bare β-Si₃N₄ (0001) surface, N atom (in C6H17N2Si; bonded to 2 C and Si, and to Si of the surface; N-C 1.49 to 1.50 Å, N-Si 2.14 Å, N-surface Si 1.80 Å) of reacted SiMe2(NMe2)2 (split into C6H17N2Si (on N and Si) and H (on N)), surface coverage 0.67 nm⁻² by HSE06 ΔSCF on r²SCAN+rVV10 geometries (remark: its lab check passed, but had no case like this; the surface is metastable, as it has a lower form; other products may be lower) => N 1s core ionization energy (relative to the vacuum level of the surface with no adsorbate, calibrated using one experimental peak) 405.15 eV, N 1s binding energy shift relative to the substrate peak 2.49 eV